Simulation summary

[r2SCAN meta-GGA] wurtzite-type AlN with indium substituted on 4.17% and gadolinium on 4.17% of the cation sites, stress-free, Al₄₄In₂Gd₂N₄₈ SQS supercell, one configuration (remark: not checked against measurements): unit-cell parameter a = 3.157 angstrom, lattice parameter c = 5.044 angstrom
[ωB97M-V//r2SCAN+rVV10] H₂ adsorption complex on OH-covered amorphous Al₂O₃, with 7.2 OH groups/nm², coverage 0.90 × 10¹⁴ cm⁻², molecular state (remark: not checked against measurements; one small patch, and a learned potential made the glass; the surface is metastable, as it has a lower form): Ead (negative values indicate attraction to the surface) = -0.15 eV
[DFT (PBEsol)] wurtzite-type ZnO substituted with sodium on 4.17% of the cation sites and compensating oxygen vacancies on 2.08% of the oxygen sites, stress-free, Zn₄₆Na₂O₄₇ SQS supercell, one configuration (remark: not checked against measurements): stiffened longitudinal acoustic velocity along c = 6.10 km/s
[RPBE] diffusion of the Si vacancy along the coincidence interface of Si-terminated CoSi2(111) with N-terminated WC-type TaN(0001), coincidence-site match of 7:12 surface cells, θ = 10.9°, TaN strain -2.2%, -2.2% (remark: the same calculation in r2SCAN missed its lab check; an idealized interface; a lower structure may exist; the clean interface may be only metastable): migration energy barrier in the [1̄01] direction = 2.08 eV, migration energy barrier in the [12̄1] direction = 2.08 eV, lowest activation energy for migration along the boundary minus that in the bulk = 0.44 eV, migration barrier in the easiest direction minus the bulk's, plus the segregation energy = -0.82 eV
[r2SCAN meta-GGA] amorphous InGaZnO_x (In/Ga/Zn molar ratio 1/2/1), Zn atom (neighbours O at 1.94, 1.96, 1.97 and 2.31 Å; H at 1.69 Å; nearest metal Zn at 3.10 Å; 1.69 Å from the defect) at interstitial H (charge 0; as H on metal; nearest metals Zn at 1.7 Å, Zn at 2.6 Å, Ga at 2.9 Å, Ga at 3.2 Å and Zn at 3.3 Å) (remark: a learned potential made the glass; the structure isn't a minimum in HSE06; the isotropic part lacks core polarization; this form is never the stable one in HSE06): isotropic ⁶⁷Zn hyperfine coupling constant = -14.0 MHz, ⁶⁷Zn hyperfine principal value (smallest in magnitude) = 9.0 MHz, ⁶⁷Zn hyperfine principal value (intermediate in magnitude) = -19.5 MHz, ⁶⁷Zn hyperfine tensor eigenvalue of greatest magnitude = -31.6 MHz
[PBE0-D3(BJ)] the gas-phase reaction Ti(NHMe)4 → Ti(NHMe)3 + NHMe: Ti-N bond distance to the departing ligand in the reactant complex = 1.902 angstrom, total bond order to the leaving ligand (Wiberg-Mayer analysis) = 0.97, reciprocal of the compliance constant of the bond that breaks = 302 N/m, q_Bader(leaving ligand) in the reactant = -0.54 e, non-ZPE-corrected dissociation energy to fragments in their unrelaxed geometries = 384 kJ/mol
[PBEsol on HSE06 geometries] monoclinic HfO2 in P21/c, W on Hf's site, charge +1, spin 1/2, about C1 symmetry, nucleus: W with 7 O at 1.91 to 2.21 Å, part of the defect and with the most spin: site spin magnetisation (Voronoi-cell integration) = 0.694 electrons
[binary-encounter-Bethe (BEB) theory on Hartree-Fock orbitals with an ωB97M-V threshold] gaseous CuCp(PF3), name: (cyclopentadienyl)(trifluorophosphine)copper (remark: not checked against measurements; Hartree-Fock's electronic state may differ from DFT's): total electron ionization cross section at 10 eV = 0.722 Å², total electron ionization cross section at 12 eV = 1.46 Å², total electron ionization cross section at 15 eV = 2.59 Å², total electron ionization cross section at 20 eV = 4.98 Å², total electron ionization cross section at 30 eV = 9.82 Å², total electron ionization cross section at 50 eV = 14.9 Å²
[r2SCAN+rVV10] amorphous La2O3, reaction La-O + HF → La-F + H-O of one molecule with one La-O bond, at one 2.46 Å bond picked as typical, with the attacked La bonded to 7 O, and the leaving O to 4 La at angles of 104°, 106° and 135° to the bond, in the product (remark: a learned potential made the glass; other bonds change too; the molecule falls apart with no barrier): distance between the attacked La and the leaving O = 3.09 angstrom, La···F separation of the attacked centre and the guest molecule's F = 2.62 angstrom, distance between the attacking molecule's fluorine and the transferring hydrogen = 1.60 angstrom, distance between the leaving O and the transferred H = 0.98 angstrom
[r2SCAN-D4/SMD//B3LYP-D4] Si-N hydrolysis reaction, assisted by H₂PO₄⁻, in aqueous etching of silicon nitride (modeled as a Si(NHSiH₃)₂(OH)-NHSiH₃ cluster), explicit solvation by 3 further H2O, 1 mol dm⁻³ etchant, associative mechanism as an alternative to the lowest route found (remark: this method missed its lab check; ωB97M-V's Si-N barriers are far below those from measured etch rates): effective activation Gibbs energy at 25 °C (maximum rise above the lowest preceding minimum, reactants included) = 65.0 kJ/mol
[r2SCAN+rVV10] Si(100)-(2×1), with one H on each dimer atom, Cl atom (bonded to Si of the surface) of the adsorbed product of the step Si-H* + MoCl5 → Si-Cl* + MoHCl4, coverage 0.85 per nm² (remark: the product may have lower forms): adsorbate–surface Cl–Si bond length = 2.08 angstrom, vertical position with respect to the top non-H surface atom prior to adsorption = 1.9 angstrom
[ωB97M-V//r2SCAN+rVV10] CO adsorbed on GaN(0001), with OH on three in four of the top Ga atoms and H2O on the rest, coverage 0.95 per nm², reacted: CHO2 (with OH from the surface, on Ga) (remark: not checked against measurements; the slab has an unscreened polarization field; the surface is metastable, as it has a lower form; other products may be lower): reactive adsorption energy E_ads vs. gas-phase adsorbate (more negative = stronger binding) = -0.64 eV